Formula & Space group & Theory & H–N nearest-neighbor distance [Å] & C–H nearest-neighbor distance [Å] & dNN(C–C) [Å] \\
\hline
C7H9N & P4_3 & r2SCAN+rVV10 & 1.02 & 1.08 & 1.39 \\